Task: estimate the DFT (r2SCAN) result for NaFeSiBO6 (P21).
Answer: bulk modulus 131 GPa

Q: What does DFT (r2SCAN) give for HgIn2GeAs4 (I-4)?
A: The bulk modulus is 59 GPa.

Q: What does r2SCAN+rVV10 give for AgSbTe (P$\bar{1}$, No. 2)?
A: The bulk modulus is 23 GPa.

Task: estimate the DFT (PBEsol) result for Mn$_4$AgAl$_3$ (P4/mmm, No. 123).
Answer: bulk modulus 174 GPa